Simulation summary

Y2HfN3 (P-3m1, No. 164) was studied in DFT (r2SCAN), where its e-ph resistivity at 300 K (I ∥ ab) equals 14.41 uOhm cm, its phonon-limited resistivity along the c axis at 300 K equals 18.18 uOhm cm, its electron-phonon coupling parameter equals 0.380 and its electronic mean free path at T = 300 K equals 10.83 nm. V5RhZn2 (P-4m2, No. 115) was studied in DFT-PBEsol (remark: doubtful), where its e-ph resistivity at 300 K (I ∥ ab) equals 97.36 uOhm cm, its phonon-limited resistivity along the c axis at 300 K equals 152.6 uOhm cm, its electron-phonon coupling parameter equals 0.828 and its electronic mean free path at T = 300 K equals 1.171 nm. CuGaZn (P4/nmm, No. 129) (on the lattice of CuGaAl) was studied in DFT (r2SCAN), where its e-ph resistivity at 300 K (I ∥ ab) equals 6.229 uOhm cm, its phonon-limited resistivity along the c axis at 300 K equals 7.462 uOhm cm, its electron-phonon coupling parameter equals 0.479 and its electronic mean free path at T = 300 K equals 12.55 nm. Within DFT-PBEsol, Ca4AlAs (P4/mmm, No. 123) (remark: doubtful) is found to have an e-ph resistivity at 300 K (I ∥ ab) of 82.48 uOhm cm, a phonon-limited resistivity along the c axis at 300 K of 105.3 uOhm cm, an electron-phonon coupling parameter of 0.204 and an electronic mean free path at T = 300 K of 6.386 nm. elemental sodium (Na) (Im-3m, No. 229) (-1.5% biaxial strain in the (111) plane) was studied in DFT-PBEsol, where its e-ph resistivity at 300 K (I ∥ ab) equals 3.378 uOhm cm, its phonon-limited resistivity along the c axis at 300 K equals 3.585 uOhm cm, its electron-phonon coupling parameter equals 0.188 and its electronic mean free path at T = 300 K equals 40.03 nm. Experiment gives unstrained Na (Im-3m) a resistivity of 4.27 μΩ cm (273 K, given as conductivity) and an electron–phonon coupling constant of 0.16 (empirical, from tunnelling, Tc and specific heat). Experiment gives unstrained Na (bcc, Im-3m) a resistivity of 4.2 μΩ cm (273 K). Within DFT (r2SCAN), Ti2Si (P4/nmm, No. 129) is found to have an e-ph resistivity at 300 K (I ∥ ab) of 38.01 uOhm cm, a phonon-limited resistivity along the c axis at 300 K of 75.43 uOhm cm, an electron-phonon coupling parameter of 0.544 and an electronic mean free path at T = 300 K of 3.077 nm. Within DFT-PBEsol, gold (Au) (Fm-3m, No. 225) (-3% uniaxial strain along [001]) (remark: doubtful: the k-mesh, or the interpolation on it, may be too coarse) is found to have an e-ph resistivity at 300 K (I ∥ ab) of 2.397 uOhm cm, a phonon-limited resistivity along the c axis at 300 K of 2.366 uOhm cm, an electron-phonon coupling parameter of 0.168 and an electronic mean free path at T = 300 K of 36.44 nm. In experiments on unstrained Au (Fm-3m), the resistivity is 2.2 μΩ cm (bulk value) and the electron–phonon coupling constant is 0.13 (femtosecond pump-probe reflectivity). In experiments on unstrained Au (fcc, Fm-3m), the resistivity is 2.2 μΩ cm (293 K). Within DFT (r2SCAN), Hf2CS (R-3m, No. 166) is found to have an e-ph resistivity at 300 K (I ∥ ab) of 25.17 uOhm cm, a phonon-limited resistivity along the c axis at 300 K of 167.4 uOhm cm, an electron-phonon coupling parameter of 0.382 and an electronic mean free path at T = 300 K of 8.467 nm. Zr3Ti3Sn2Si (P-62m, No. 189) was studied in DFT-PBEsol (remark: doubtful), where its e-ph resistivity at 300 K (I ∥ ab) equals 88.52 uOhm cm, its phonon-limited resistivity along the c axis at 300 K equals 25.40 uOhm cm, its electron-phonon coupling parameter equals 0.186 and its electronic mean free path at T = 300 K equals 6.417 nm. CaAgSi3 (I4mm) was studied in DFT (r2SCAN), where its e-ph resistivity at 300 K (I ∥ ab) equals 21.91 uOhm cm, its phonon-limited resistivity along the c axis at 300 K equals 104.9 uOhm cm, its electron-phonon coupling parameter equals 0.784 and its electronic mean free path at T = 300 K equals 6.434 nm. Within DFT (r2SCAN), WRh3 (P63/mmc, No. 194) is found to have an e-ph resistivity at 300 K (I ∥ ab) of 23.12 uOhm cm, a phonon-limited resistivity along the c axis at 300 K of 19.06 uOhm cm, an electron-phonon coupling parameter of 0.413 and an electronic mean free path at T = 300 K of 6.514 nm. PdAl4Si (I41/amd, No. 141) was studied in DFT (r2SCAN), where its e-ph resistivity at 300 K (I ∥ ab) equals 23.90 uOhm cm, its phonon-limited resistivity along the c axis at 300 K equals 22.92 uOhm cm, its electron-phonon coupling parameter equals 0.334 and its electronic mean free path at T = 300 K equals 9.854 nm. Sc2SbP (P63/mmc, No. 194) was studied in DFT (r2SCAN), where its e-ph resistivity at 300 K (I ∥ ab) equals 21.64 uOhm cm, its phonon-limited resistivity along the c axis at 300 K equals 44.77 uOhm cm, its electron-phonon coupling parameter equals 0.171 and its electronic mean free path at T = 300 K equals 13.19 nm. SrAgIrGe2 (I-4m2) was studied in DFT (r2SCAN), where its e-ph resistivity at 300 K (I ∥ ab) equals 27.34 uOhm cm, its phonon-limited resistivity along the c axis at 300 K equals 27.75 uOhm cm, its electron-phonon coupling parameter equals 0.494 and its electronic mean free path at T = 300 K equals 5.622 nm. InMg5 (P4/mmm, No. 123) was studied in DFT (r2SCAN), where its e-ph resistivity at 300 K (I ∥ ab) equals 5.166 uOhm cm, its phonon-limited resistivity along the c axis at 300 K equals 6.327 uOhm cm, its electron-phonon coupling parameter equals 0.336 and its electronic mean free path at T = 300 K equals 17.90 nm. W2V3C5 (P-6m2, No. 187) was studied in DFT (r2SCAN) (remark: doubtful), where its e-ph resistivity at 300 K (I ∥ ab) equals 83.06 uOhm cm, its phonon-limited resistivity along the c axis at 300 K equals 377.0 uOhm cm, its electron-phonon coupling parameter equals 1.831 and its electronic mean free path at T = 300 K equals 1.369 nm. Within DFT (r2SCAN), RuNi2Cu (P-6m2, No. 187) is found to have an e-ph resistivity at 300 K (I ∥ ab) of 10.04 uOhm cm, a phonon-limited resistivity along the c axis at 300 K of 9.348 uOhm cm, an electron-phonon coupling parameter of 0.298 and an electronic mean free path at T = 300 K of 7.416 nm. Within DFT (r2SCAN), Ta3AlB8 (P6/mmm, No. 191) is found to have an e-ph resistivity at 300 K (I ∥ ab) of 13.69 uOhm cm, a phonon-limited resistivity along the c axis at 300 K of 22.19 uOhm cm, an electron-phonon coupling parameter of 0.598 and an electronic mean free path at T = 300 K of 7.801 nm. YPt2Li (I4/mmm, No. 139) (on the lattice of YPt2Cu) was studied in DFT (r2SCAN), where its e-ph resistivity at 300 K (I ∥ ab) equals 17.48 uOhm cm, its phonon-limited resistivity along the c axis at 300 K equals 23.39 uOhm cm, its electron-phonon coupling parameter equals 0.482 and its electronic mean free path at T = 300 K equals 6.956 nm. ZrNi2Sb (P63/mmc, No. 194) was studied in DFT-PBEsol, where its e-ph resistivity at 300 K (I ∥ ab) equals 41.25 uOhm cm, its phonon-limited resistivity along the c axis at 300 K equals 139.6 uOhm cm, its electron-phonon coupling parameter equals 0.441 and its electronic mean free path at T = 300 K equals 4.117 nm. IrCuAl4 (R-3m, No. 166) was studied in DFT (r2SCAN), where its e-ph resistivity at 300 K (I ∥ ab) equals 8.238 uOhm cm, its phonon-limited resistivity along the c axis at 300 K equals 11.78 uOhm cm, its electron-phonon coupling parameter equals 0.356 and its electronic mean free path at T = 300 K equals 13.12 nm. Within DFT-PBEsol, CaPdRhP2 (I-4m2, No. 119) (on the lattice of CaPdNiP2) is found to have an e-ph resistivity at 300 K (I ∥ ab) of 40.37 uOhm cm, a phonon-limited resistivity along the c axis at 300 K of 11.87 uOhm cm, an electron-phonon coupling parameter of 0.323 and an electronic mean free path at T = 300 K of 9.823 nm. Zr2MoRh (P4/mmm, No. 123) (on the lattice of Zr2MoAg) was studied in DFT (r2SCAN), where its e-ph resistivity at 300 K (I ∥ ab) equals 33.23 uOhm cm, its phonon-limited resistivity along the c axis at 300 K equals 35.09 uOhm cm, its electron-phonon coupling parameter equals 0.566 and its electronic mean free path at T = 300 K equals 4.708 nm. HfNbMo2N4 (P3m1) was studied in DFT (r2SCAN) (remark: doubtful), where its e-ph resistivity at 300 K (I ∥ ab) equals 73.72 uOhm cm, its phonon-limited resistivity along the c axis at 300 K equals 634.2 uOhm cm, its electron-phonon coupling parameter equals 2.256 and its electronic mean free path at T = 300 K equals 1.335 nm. Zr4InSiN2 (P-6m2, No. 187) was studied in DFT (r2SCAN), where its e-ph resistivity at 300 K (I ∥ ab) equals 28.40 uOhm cm, its phonon-limited resistivity along the c axis at 300 K equals 61.02 uOhm cm, its electron-phonon coupling parameter equals 0.491 and its electronic mean free path at T = 300 K equals 5.241 nm. Within DFT-PBEsol, MoPdZn2 (P4/mmm, No. 123) (on the lattice of NbPdZn2) (remark: doubtful: it relaxed to a cell whose proportions differ from the given one's by over 8%) is found to have an e-ph resistivity at 300 K (I ∥ ab) of 21.22 uOhm cm, a phonon-limited resistivity along the c axis at 300 K of 25.37 uOhm cm, an electron-phonon coupling parameter of 0.619 and an electronic mean free path at T = 300 K of 4.575 nm. Within DFT-PBEsol, ZrNiAl-type YPdAl is found to have an e-ph resistivity at 300 K (I ∥ ab) of 65.19 uOhm cm, a phonon-limited resistivity along the c axis at 300 K of 21.26 uOhm cm, an electron-phonon coupling parameter of 0.499 and an electronic mean free path at T = 300 K of 3.780 nm. Sc3PdAg2 (P4/mmm, No. 123) was studied in DFT (r2SCAN), where its e-ph resistivity at 300 K (I ∥ ab) equals 19.25 uOhm cm, its phonon-limited resistivity along the c axis at 300 K equals 26.10 uOhm cm, its electron-phonon coupling parameter equals 0.429 and its electronic mean free path at T = 300 K equals 4.936 nm. Within DFT (r2SCAN), SrScAg2 (P4/mmm) is found to have an e-ph resistivity at 300 K (I ∥ ab) of 21.34 uOhm cm, a phonon-limited resistivity along the c axis at 300 K of 31.02 uOhm cm, an electron-phonon coupling parameter of 0.426 and an electronic mean free path at T = 300 K of 5.251 nm. Within DFT (r2SCAN), TaTi2Ru (P4/mmm, No. 123) is found to have an e-ph resistivity at 300 K (I ∥ ab) of 25.06 uOhm cm, a phonon-limited resistivity along the c axis at 300 K of 51.52 uOhm cm, an electron-phonon coupling parameter of 0.723 and an electronic mean free path at T = 300 K of 3.685 nm. Within DFT (r2SCAN), Zr6N2O (P-31m, No. 162) is found to have an e-ph resistivity at 300 K (I ∥ ab) of 93.64 uOhm cm, a phonon-limited resistivity along the c axis at 300 K of 52.98 uOhm cm, an electron-phonon coupling parameter of 0.710 and an electronic mean free path at T = 300 K of 2.458 nm. Zr3NbGa2C2 (P3m1, No. 156) (on the lattice of Zr3NbAl2C2) was studied in DFT-PBEsol, where its e-ph resistivity at 300 K (I ∥ ab) equals 37.64 uOhm cm, its phonon-limited resistivity along the c axis at 300 K equals 72.80 uOhm cm, its electron-phonon coupling parameter equals 0.384 and its electronic mean free path at T = 300 K equals 6.563 nm.